Computed values

Task: estimate the r2SCAN+rVV10 result for a shorted capacitor of wurtzite Al0.67Sc0.33N (0001) between Mo(110) electrodes (8 cation planes thick, ordered alloy with zigzag chains of the rarer cation, bcc Mo strained to fit the film, abrupt single-domain model, polarized from bottom to top, with one N moved from the film's outermost layer into the electrode at the bottom interface, one per 83 Å², neutral cell) (remark: not checked against measurements; includes a change in the film far from the defect; includes a slide or shear of the stack).
Answer: reaction energy for nitrogen transfer from the film into the electrode 1.60 eV

Q: What does RPBE on r2SCAN+rVV10 geometries give for the IrAl/Al$_{0.67}$Sc$_{0.33}$N/IrAl stack in short circuit ((0001)-oriented wurtzite film, Ir-terminated (001) electrodes) (8 cation planes thick, ordered alloy with zigzag chains of the rarer cation, CsCl-type IrAl strained to fit the film, abrupt single-domain model, polarized from bottom to top, with one N moved from the film's outermost layer into the electrode at the bottom interface, one per 83 Å², neutral cell) (remark: not checked against measurements; the electrode is strained by up to 5.7%)?
A: The reaction energy for nitrogen transfer from the film into the electrode is 3.21 eV.